Calculated properties

We ran optB88-vdW on a sheet of WNbS4 (Cm, #8) (layer count 1) and found that its work function is 6.06 eV. When the (11-20) surface of Pb5SeTe4 (R-3m) (4.5 Å film) is calculated with DFT (PBE), the calculated smallest direct gap is 1.270 eV. When AgNi (P-6m2, #187) is calculated with DFT-LDA (remark: doubtful), the density of states within about 0.2 eV of the Fermi level is 1.241 states/eV per atom, the mean Fermi velocity is 2.547 10⁵ m/s and the largest spin moment on one atom is 0.315 μB. We ran r2SCAN meta-GGA on a neutral vacancy on the tungsten sublattice in 2H-tungsten disulphide (P63/mmc, #194) (24-atom supercell) and found that its calculated gap between filled and empty levels is 0.000 eV. When GeSnSi2O8 (Pmmm, #47) is calculated with SevenNet-0 (machine-learned potential), the formation energy is -2.00 eV per atom. We ran DFT (PBEsol) on Ga substituting for Ti in rutile TiO2 (P42/mnm) (under +1.2% of biaxial strain in the (001) plane, 1 in 8) and found that its substitution energy is 5.55 eV. When the manganese(II) selenide (001) surface (Fm-3m, #225) (slab thickness = 10.2 Å) is calculated with DFT-LDA, the surface energy is 0.47 J/m². When antimony substituting for germanium (next to 3 Si and 1 Sn) in SnSi5C4Ge2 (R3, #146) (1 out of 4) is calculated with LAK, the calculated widest gap near the Fermi level is 0.641 eV and the calculated gap between filled and empty levels is 0.000 eV.